Computed values

Within vdW-DF2, HI adsorbed on clean cubic TaN(100) (distorted) (0.65 intact molecules per nm²) (remark: the thin slab distorts; the surface is metastable, as it has a lower form; at best metastable, as a reacted form is lower in r2SCAN+rVV10) is found to have a shortest I_ads–Ta_surf bond distance of 3.25 Å.